DFT results

DFT-LDA predicts that InSc5GaN7 (Cm) has a directional harmonic mean hole mass ⟨1/mh*⟩⁻¹ of 0.647 mₑ.

SevenNet-l3i5+D3(BJ) (machine-learned potential) gives Na3LiCl3I (R3m) (-1% biaxial strain in the (0001) plane) a volume of 23 Å³/atom.